Computed values

| crystal | space group | system | functional | remark | result |
|---|---|---|---|---|---|
| orthorhombic NdRhIn2 | Cmcm, No. 63 | - | r2SCAN+SOC | - | mean density of states in a window of roughly ±0.2 eV centred on EF 0.658 states/eV per atom; highest spin moment of any atom 2.885 μB; magnitude of the largest atomic orbital magnetic moment 0.643 μB |
| trigonal ZrNiZnAl | P-3m1, No. 164 | at the lattice parameters of ZrNiAuAl | BEEF-vdW | - | mean density of states in a window of roughly ±0.2 eV centred on EF 0.608 states/eV per atom |
| calcite CaCO3 | - | at 4 GPa | r2SCAN+rVV10 | - | computed Eg 5.78 eV |
| tetragonal Y4Cu4O4SSe3 | P4mm, No. 99 | - | DFT (PBEsol) | doubtful | κL along the c axis at 300 K 0.802 W/(m·K) |